Calculated properties

HgIn3 (space group Pm-3m) by GGA-PBEsol → energy of formation -0.01 eV per atom